First-principles data

With r2SCAN, we obtain for orthorhombic MgTa$_3$N$_4$ (space group Pmma) a theoretical density of 12.52 g/cc, an atomisation energy per atom of 6.89 eV/atom and a DOS(E$_F$) of 0.171 per eV per atom. Calculations on tetragonal Li$_5$Ti$_8$O$_{16}$ (space group P$\bar{4}$2m) (wavelength: 555, thickness: 200) with r2SCAN, from the optical spectrum yield a conduction-electron plasma energy of 2.90 eV.